First-principles data

Task: estimate the GGA-PBEsol result for TaNb2Ti2N5 in P3m1, #156.
Answer: resistivity at 300 K 35 μΩ cm